First-principles data

| compound | symmetry | theory | result |
|---|---|---|---|
| Ca2MnWO6 | R3 | r2SCAN+U shifted to the HSE06 gap | direct absorption edge (α = 1 μm⁻¹) 3.34 eV; calculated absorption onset relative to the band gap 0.05 eV; direct absorption edge (α = 10 μm⁻¹) 3.44 eV; direct optical absorption coefficient α at λ = 589 nm 0.00 per μm; ideal PCE at 0.5 μm absorber thickness (direct transitions only) 2.0 % |
| Pd2InSi | P21/c | r²SCAN | average Bader charge of Pd -0.65 e; average Bader charge of In 0.62 e; average Bader charge of Si 0.68 e |
| Li4Fe3Sn2V3O16 | P1 | r2SCAN+U | E_f -2.14 eV atom⁻¹ |
| Zr2IrZn | P21/m | r²SCAN | average volume per atom 18.7 Å^3/atom |
| BaCa3Au2 | C2/m | r²SCAN | shortest Ca–Au distance 2.93 Å; shortest Ba–Au distance 3.34 Å |
| phosphorus(III) oxide (P2O3) | P21/c | r2SCAN+rVV10 | shortest P–O distance 1.62 Å |
| Ba2PbB6O12 | R-3 | r²SCAN | shortest B–O distance 1.32 Å; shortest Pb–O distance 2.55 Å; shortest Ba–O distance 2.78 Å |
| Ag2MnGeS4 | I-4 | r²SCAN | electron effective mass in the ab plane 0.29 m_0; electron effective mass along c 0.38 m_0 |